Task: estimate the DFT-PBEsol result for Sr2AuSb [P4/mmm].
Answer: V/N 29.3 Å³/atom

Q: What does DFT-PBEsol give for Au2AgCoIn2 [C2] (remark: not the ground state)?
A: The V/N is 17.8 Å³/atom.